DFT results

Task: estimate the r²SCAN result for barium orthoarsenate (space group R3̄m).
Answer: thermal pressure coefficient along the a axis at 300 K 3.5 MPa/K, compressive thermal stress along b per unit temperature rise in a fixed cell at 300 K 3.5 MPa/K and c-axis thermal pressure coefficient at 300 K 3.0 MPa/K